r²SCAN gives cubic Rh2TiAl (space group Fm-3m) a CIE 1976 lightness of 72, a redness (a*) of 6, a yellowness (b*) of -1 and a CIELAB chroma C* of 6. r²SCAN gives orthorhombic Ca2La3Ru (space group Immm) a CIE 1976 lightness of 78, a redness (a*) of 1, a yellowness (b*) of 8 and a CIELAB chroma C* of 8. r²SCAN gives cubic Hf4Pd7Ga6 (space group Im-3m) a CIE 1976 lightness of 73, a redness (a*) of 0.00, a yellowness (b*) of -1 and a CIELAB chroma C* of 1. r²SCAN gives orthorhombic Ti2AuC (space group Cmcm) a CIE 1976 lightness of 76, a redness (a*) of 4, a yellowness (b*) of 5 and a CIELAB chroma C* of 6. r2SCAN+rVV10 gives tetragonal Ba2CaPt4Sb3 (space group P-4m2) a CIE 1976 lightness of 72, a redness (a*) of 7, a yellowness (b*) of 9 and a CIELAB chroma C* of 12. r2SCAN+rVV10 predicts that trigonal Cs3AgSn2Cl9 (space group P-3m1) has a CIE 1976 lightness of 40, a redness (a*) of 14, a yellowness (b*) of -11 and a CIELAB chroma C* of 17. r²SCAN gives rhombohedral BaAgZn2 (space group R3m) a CIE 1976 lightness of 85, a redness (a*) of -7, a yellowness (b*) of 27 and a CIELAB chroma C* of 28. r²SCAN gives tetragonal Ni2PdCu9 (space group P4/mmm) a CIE 1976 lightness of 83, a redness (a*) of 0.00, a yellowness (b*) of 2 and a CIELAB chroma C* of 2.